compound, case, method, result
"O-precovered W(110) (0.5 ML, 3-fold hollows, 2×1 overlayer)", "reaction NH3 → NH2* + H* (dissociative adsorption), lateral cell area of 1.13 nm²", r2SCAN+rVV10, Bader charge on the reacting N atom in the transition state -1.18 e; Bader charge on the reacting H atom in the transition state 0.08 e
H-terminated GaN(000-1), "reaction B(C2H5)3(g) + H* → B(C2H5)2* + C2H6(g) (exchange with a surface group; the molecule's C atom bonds to the surface group's H atom, and the rest of the molecule stays on the surface) at a surface N atom, 0.75 ML H coverage, 1.05 nm² surface cell", r2SCAN+rVV10, Bader charge on the reacting N atom in the transition state -1.59 e; Bader charge on the reacting H atom in the transition state 0.25 e; Bader charge on the reacting B atom in the transition state 1.96 e; Bader charge on the reacting C atom in the transition state -0.54 e